Calculated properties

According to PBEsol, monoclinic Al2La2SeS3 in #6 (remark: doubtful) has a mean high-frequency relative permittivity of 13.88 and an isotropically averaged refractive index n(λ → ∞) of 3.725.
According to PBEsol, cubic CaSrCs2Cl6 in #225 has a formation enthalpy of -2.3 eV atom⁻¹.
At the HSE06 level, trigonal In2PAs in #156 (+2.4% (0001) biaxial strain, out-of-plane dimension fixed) shows a calculated Eg of 0.4 eV.
According to r2SCAN, Mg2Cd5STe6 in R3m has a mean atomic volume of 33 Å^3/atom.
According to B1WC, monoclinic WNiO4 ((010) biaxial strain, ε = -0.75%) (remark: not the ground state) has a magnetic moment per atom of 0.3 μ_B/atom.
According to PBEsol, hexagonal antiperovskite Ba3NSb has a calculated Eg of 0.7 eV.
According to PET-OMat-S (machine-learned potential), orthorhombic PtCr5 in #65 (remark: without LO-TO splitting) has a maximum zone-center phonon frequency (no LO-TO splitting) of 280 cm⁻¹.
At the DD-RSH-CAM level, monoclinic HfO2 in P21/c (at 4 GPa) shows a calculated Eg of 6.8 eV. In experiments on HfO2 (monoclinic, P21/c) at ambient pressure, the band gap is 5.7 eV.
According to AM05, orthorhombic Al2Mn4ScLaMg2 in #21 has a mean atomic volume of 18 Å^3/atom.
At the vdW-DF3-opt2 level, VRh2Pt in Ama2 shows a mean atomic volume of 14 Å^3/atom.
At the LDA level, hexagonal Al3NiIr2Ti3 in #189 ((0001) biaxial strain, ε = +3%) shows a mean atomic volume of 15 Å^3/atom.
According to r2SCAN+rVV10, MoSTe in C2/m has a mean radius of the first coordination shell around the molybdenum site of 2.427 Å.
According to PET-MAD-S 1.6 (machine-learned potential), trigonal InZnAu2Mg in #156 has a formation enthalpy of -0.4 eV atom⁻¹.
According to PBEsol, cubic Al3Mn5 in #229 has a density of states within about 0.2 eV of the Fermi energy of 1.013 states/eV per atom, a spin polarization near the Fermi level of -6.12 %, a Voigt–Reuss–Hill shear modulus of 74.39 GPa, a Young's modulus (Voigt–Reuss–Hill average) of 195.9 GPa, a C11 of 213.3 GPa and a C12 of 160.6 GPa.
At the HSE06+BSE level, orthorhombic Zn2Mg3O5 in #71 (at p = 6 GPa) shows a 589 nm refractive index with excitonic contributions included of 1.940.
According to mBJ, monoclinic Pb4SSe2Te in #10 ((001) biaxial strain, ε = -0.8%) has a calculated Eg of 0.7 eV.
According to LAK, HfNbCN in P4/mmm has a density of states within about 0.2 eV of the Fermi energy of 0.368 states/eV per atom and a Fermi-surface average of vF of 7.685 10⁵ m/s.
According to r2SCAN, orthorhombic AlBP2 in #31 (remark: without LO-TO splitting) has a maximum zone-center phonon frequency (no LO-TO splitting) of 684 cm⁻¹.
According to DD-RSH-CAM, orthorhombic Zn3CdTe4 in #38 has a calculated Eg of 2.1 eV.
At the r2SCAN level, tetragonal ScSbS in #129 shows a mass per unit volume of 4.846 g/cm^3, a ⟨dNN⟩ of 2.696 Å, a unit cell dimension a of 3.718 Å, a unit-cell parameter c of 9.857 Å and a ⟨d⟩ from the S site to its 5 NNs of 2.621 Å.
According to rigid-ion Morse (force field), Sr3Sc4O9 in R3 (remark: doubtful) has a lowest zone-centre optic mode frequency (negative when imaginary) of 16.44 cm⁻¹.
At the r2SCAN level, trigonal Li6OTe2 in #164 shows a mean atomic volume of 16 Å^3/atom.
According to BLYP, cubic MoN2 in #227 (remark: without LO-TO splitting) has a maximum zone-center phonon frequency (no LO-TO splitting) of 1114 cm⁻¹.
At the LDA level, rhombohedral In2Al3As3Bi2 in #160 shows a density of states within about 0.2 eV of the Fermi energy of 0.138 states/eV per atom.